formula & space group & case & functional & remark & E$_{trap}$ [eV] \\
\hline
Y$_{2}$S$_{3}$ (yttrium sesquisulfide) & Pnma & self-trapped hole polaron & r²SCAN & no self-trapped carrier was found & 0.00 \\
post-perovskite MgGeO3 & Cmcm & self-trapped electron & r²SCAN & no self-trapped carrier was found & 0.00 \\